Calculations on the band of the bend of OH bonded to Si (mixed with the rock of CH3 bonded to Si; 2 modes per cell) on α-cristobalite SiO$_2$(101) with OSi(CH3)3 and OH surface densities of 2.4 and 2.4 nm⁻², respectively (1.6 nm² cell) with r2SCAN+rVV10 (remark: such values missed their lab check in r2SCAN+rVV10; one of several forms of this termination; less sure, as it couples to atoms that were held) yield a harmonic wavenumber (intensity-weighted mean) of 844 cm-1.